According to r2SCAN+D3(BJ), monoclinic Be₄TeS₃ [Pm] has a CBM effective mass of 0.47 mₑ.
At the AM05 level, cubic BaWO₃ [Pm3̄m] shows a DOS within ~0.4 eV of EF of 0.338 states/eV per atom.